Task: estimate the WC result for Cd3S2Se (space group P-3m1) (remark: doubtful).
Answer: density of states N(E) averaged over approximately EF ± 0.2 eV 0.115 states/eV per atom

Q: What does PBEsol give for CdFeOS (space group R3m) (-0.5% uniaxial strain along [0001])?
A: The a-axis lattice constant is 3.290 Å, the unit-cell parameter c is 17.83 Å, the density is 6.446 g/cm^3, the mean nearest-neighbour distance is 2.301 Å, the distance from iron to the closest atom in its first coordination shell is 2.239 Å and the d_max from Fe to its first coordination shell is 2.367 Å.

Q: What does PET-MAD-S 1.6 (machine-learned potential) give for WTeO6 (space group P4/mbm)?
A: The lowest optical-branch frequency at the BZ center (negative for an imaginary mode) is -197.2 cm-1.

Q: What does PBE give for TiSnSe (space group P3m1)?
A: The lowest optical-branch frequency at the BZ center (negative for an imaginary mode) is 70.18 cm-1.

Q: What does HSE06@PBE give for HfSi2O6 (space group C222, orthorhombic) (-1% uniaxial strain along [010])?
A: The theoretical bandgap energy is 6.63 eV.

Q: What does PBEsol give for CuAl7 (space group C2/m) (-3.6% biaxial strain in the (001) plane, other dimensions held)?
A: The theoretical bandgap energy is 0.00 eV.

Task: estimate the PBE+D3(BJ) result for zirconium tetrachloride (ZrCl4) (space group P2/c, monoclinic) (-3.6% biaxial strain in the (001) plane, other dimensions held).
Answer: energy difference ΔE with respect to the unstrained lattice 8.135 meV atom⁻¹ and mean in-plane stress (negative in compression) -1.296 GPa

Q: What does r2SCAN give for HfCr3N4 (space group Pm-3m, cubic) (remark: not the ground state)?
A: The elastic stiffness c44 is 163.6 GPa, the maximum site-projected spin moment is 2.873 Bohr magnetons, the Poisson's ratio from the Hill-averaged bulk and shear moduli is 0.211, the longitudinal acoustic velocity (polycrystalline average) is 7.857 km s⁻¹, the transverse wave speed cT in a polycrystalline solid is 4.757 km s⁻¹ and the Debye temperature from elastic constants is 729.1 K.